Computed values

We ran r²SCAN on ordered Ba0.5Ca0.5Pt (P-6m2) and found that its Ba 5d partial density of states at the Fermi level per eV per Ba atom is 0.53, its Ca 3d partial density of states at the Fermi level per eV per Ca atom is 0.14 and its Pt 5d partial density of states at the Fermi level per eV per Pt atom is 0.076.